Simulation summary

| Formula | Symmetry | Functional | Remark | Mixing energy relative to ScAl and CoAl in the Pm-3m structure [meV per atom] |
|---|---|---|---|---|
| cubic Sc3CoAl4 | #229 | LDA | doubtful: the cell and its end members may not have kept one structure | 265.5 |